tetragonal GaBSb$_2$ (P-4m2) | DFT-PBE | lattice parameter a 4.024 Å | c 5.871 Å | crystal density 5.662 g/cc | mean distance to the closest neighbouring atom 2.436 Å | average distance d$_{avg}$ from Sb to the 4 nearest atoms 2.496 Å
hexagonal Ti$_2$Ga (P6$_3$/mmc) | DFT-PBEsol | lattice parameter a 4.475 Å | c 5.387 Å | crystal density 5.882 g/cc | mean distance to the closest neighbouring atom 2.620 Å | smallest interatomic separation 2.584 Å [expt.: a = 4.51 Å (NiAs type)]
trigonal In$_2$GaP$_2$Sb (P3m1), Mg atom occupying an In lattice site (next to 3 P and 1 Sb), dopant: Mg, 12.5% | DFT-PBEsol | lattice parameter a 4.151 Å | c 10.51 Å | average nearest-neighbor distance at the 4-coordinate dopant site 2.571 Å | per-atom volume change ΔV/V$_0$ -1.086 %
tetragonal Cs$_3$BrI$_2$ (P4/mmm) | DFT-PBEsol | lattice parameter a 4.422 Å | c 13.30 Å | crystal density 4.677 g/cc | mean distance to the closest neighbouring atom 3.811 Å | smallest interatomic separation 3.750 Å
monoclinic Pt$_2$Ni$_6$GeSi$_3$ (Pm), Al atom occupying a Si lattice site (site 1 of 3), 1/6 substitution | DFT-PBEsol | lattice parameter a 5.244 Å | lattice parameter b 3.756 Å | c 7.258 Å | average nearest-neighbor distance at the 10-coordinate dopant site 2.556 Å | per-atom volume change ΔV/V$_0$ 0.151 %
Hf$_3$S$_5$Se, two-dimensional crystal | DFT-r2SCAN | lattice parameter a 6.337 Å | vertical distance between the top and bottom atoms 3.026 Å
monoclinic GeSi$_5$N$_8$ (Pm), C atom occupying a N lattice site (site 3 of 8), 1/16 substitution | DFT-PBEsol | lattice parameter a 7.709 Å | lattice parameter b 2.959 Å | c 7.701 Å | average nearest-neighbor distance at the 3-coordinate dopant site 1.824 Å | per-atom volume change ΔV/V$_0$ 1.254 %
monoclinic Cu$_2$In$_2$S$_3$Se (C2) | DFT-PBEsol | lattice parameter a 12.47 Å | lattice parameter b 5.552 Å | c 5.547 Å | conventional-cell β 116.3 °
monoclinic lanthanum sesquioxide (C2/m), N atom occupying an O lattice site (4-fold site), -2.4% biaxial strain in the (10-10) plane, 1/24 doping | DFT (LDA) | lattice parameter a 6.936 Å | lattice parameter b 3.792 Å | c 5.804 Å | average nearest-neighbor distance at the 4-coordinate dopant site 2.388 Å | per-atom volume change ΔV/V$_0$ 0.274 %
trigonal InAl$_5$N$_6$ (P3m1), C atom occupying a N lattice site (site 4 of 6), dopant: C, 5.56% | DFT-PBEsol | lattice parameter a 3.194 Å | c 15.42 Å | average nearest-neighbor distance at the 4-coordinate dopant site 1.972 Å | per-atom volume change ΔV/V$_0$ 0.958 %
monoclinic niobium(IV) oxide (C2/m) | DFT-PBEsol | lattice parameter a 13.13 Å | lattice parameter b 3.870 Å | c 6.754 Å | crystal density 5.187 g/cc | mean distance to the closest neighbouring atom 1.927 Å | conventional-cell β 111.2 ° [expt.: NbO2 (tetragonal, I41/a): density = 5.9 g/cm³ (theoretical density)]
trigonal MoWSe$_4$ (P-3m1) | PBE+D3(BJ) | lattice parameter a 3.277 Å | c 25.50 Å